Task: estimate the rVV10 result for ZrSn3TeSe7 [Pm].
Answer: average nearest-neighbor distance around Se (CN = 3) 2.789 Å and average nearest-neighbor distance around Te (CN = 3) 2.985 Å

Q: What does HSE06 give for Li2SnGeSe4 [Cm]?
A: The average nearest-neighbor distance around Se (CN = 3) is 2.517 Å.

Task: estimate the r2SCAN+rVV10 result for Sn2Ge2SSe3 [Pm].
Answer: average nearest-neighbor distance around Se (CN = 3) 2.632 Å

Task: estimate the r2SCAN+rVV10 result for SnGe3SeS2Te [Pm].
Answer: average nearest-neighbor distance around Se (CN = 3) 2.572 Å and average nearest-neighbor distance around S (CN = 3) 2.494 Å

Task: estimate the r2SCAN result for ZnAl2Se3S [Cm].
Answer: average nearest-neighbor distance around Se (CN = 3) 2.421 Å and average nearest-neighbor distance around S (CN = 3) 2.309 Å

Task: estimate the r2SCAN result for In4S2TeSe3 [P1].
Answer: average nearest-neighbor distance around Se (CN = 3) 2.648 Å

Task: estimate the HSE06 result for ZnIn3PTe2Se2 [P1].
Answer: average nearest-neighbor distance around Se (CN = 3) 2.582 Å

Q: What does r2SCAN+D3(BJ) give for ZrPtSTeSe2 [Cm]?
A: The average nearest-neighbor distance around Se (CN = 3) is 2.631 Å and the average nearest-neighbor distance around Te (CN = 3) is 2.843 Å.

Task: estimate the r2SCAN+D3(BJ) result for Hf2Te3Se [Cm].
Answer: average nearest-neighbor distance around Se (CN = 3) 2.669 Å and average nearest-neighbor distance around Te (CN = 3) 2.881 Å

Q: What does r2SCAN+D3(BJ) give for Bi4SeS3Te2 [Pm]?
A: The average nearest-neighbor distance around Se (CN = 3) is 2.859 Å and the average nearest-neighbor distance around S (CN = 3) is 2.751 Å.

Q: What does r2SCAN+rVV10 give for Ge4SeS3 [Pm]?
A: The average nearest-neighbor distance around Se (CN = 3) is 2.542 Å and the average nearest-neighbor distance around S (CN = 3) is 2.435 Å.

Q: What does HSE06 give for AgInSnTe3Se [P1]?
A: The average nearest-neighbor distance around Se (CN = 3) is 2.636 Å.